[hybrid DFT (HSE06)] tetragonal VYO4 in I41/amd, (100)-plane biaxial strain: +1%: length of lattice vector c = 6.333 Å, crystal density = 4.197 g/cm^3, mean nearest-neighbour distance = 1.801 Å, distance from vanadium to the closest atom in its first coordination shell = 1.701 Å, longest V bond length in the first coordination shell = 1.704 Å, lattice strain perpendicular to the (100) planes = -0.551 % [experiment: unstrained VYO4 (zircon type, I41/amd): a = 7.119, c = 6.293 Å (X-ray diffraction); unstrained VYO4 (zircon, I41/amd): density 4.23 g/cm³ (single crystal)]
[DFT-PBEsol] Ba2Pd2Al in Fdd2 (remark: doubtful): length of lattice vector c = 6.198 Å
[DFT (r2SCAN)] rhombohedral Zn7Zr6 in R-3m (remark: doubtful: two programs disagree under PBEsol): length of lattice vector c = 28.61 Å
[DFT (r2SCAN)] tetragonal AlAg4Sc5 in P4/mmm, (100)-plane biaxial strain: +0.75%: length of lattice vector c = 17.21 Å, crystal density = 5.691 g/cm^3, mean nearest-neighbour distance = 2.946 Å, distance from aluminum to the closest atom in its first coordination shell = 2.959 Å, longest Al bond length in the first coordination shell = 2.959 Å, lattice strain perpendicular to the (100) planes = -1.016 %
[DFT (r2SCAN)] TiVN2 in R-3m, +1.2% uniaxial strain along [11-20]: length of lattice vector c = 14.35 Å, crystal density = 5.766 g/cm^3, mean nearest-neighbour distance = 2.079 Å, distance from titanium to the closest atom in its first coordination shell = 2.088 Å, longest Ti bond length in the first coordination shell = 2.100 Å, average transverse strain = -0.304 %
[DFT (r2SCAN)] tetragonal Ni2YbAs2 in I4/mmm (remark: doubtful): length of lattice vector c = 9.904 Å
[DFT (r2SCAN)] trigonal BiMnKCl6 in P312, in the ferromagnetic phase (remark: doubtful): length of lattice vector c = 6.721 Å
[HSE06+D3] Zn2In2S5 in R3m, -2.25% biaxial strain in the (11-20) plane: length of lattice vector c = 44.35 Å, crystal density = 4.508 g/cm^3, mean nearest-neighbour distance = 2.363 Å, distance from sulfur to the closest atom in its first coordination shell = 2.228 Å, longest S bond length in the first coordination shell = 2.578 Å, lattice strain perpendicular to the (11-20) planes = 2.145 % [experiment: unstrained Zn2In2S5 (IIIa, R3m): a = 3.85, c = 46.27 Å (300 K)]
[DFT (r2SCAN)] tetragonal CuPd3Pt2 in P4/mmm, -0.8% uniaxial strain parallel to [100]: length of lattice vector c = 11.40 Å, crystal density = 14.84 g/cm^3, mean nearest-neighbour distance = 2.676 Å, distance from copper to the closest atom in its first coordination shell = 2.609 Å, longest Cu bond length in the first coordination shell = 2.765 Å, average transverse strain = 0.301 %
[hybrid DFT (HSE06)] rhombohedral CsBrF6 in R-3m: length of lattice vector c = 16.05 Å, crystal density = 3.406 g/cm^3, mean nearest-neighbour distance = 2.048 Å
[hybrid DFT (HSE06)] orthorhombic InCsTe2 in Ama2 (remark: doubtful: two programs disagree under PBEsol): length of lattice vector c = 8.067 Å
[DFT (r2SCAN)] tetragonal FeLaSi in P4/nmm, (100)-plane biaxial strain: -3%: length of lattice vector c = 7.019 Å, crystal density = 6.425 g/cm^3, mean nearest-neighbour distance = 2.494 Å, distance from silicon to the closest atom in its first coordination shell = 2.276 Å, longest Si bond length in the first coordination shell = 2.326 Å, lattice strain perpendicular to the (100) planes = 1.571 % [experiment: unstrained FeLaSi (PbFCl type, P4/nmm): a = 4.062, c = 7.179 Å]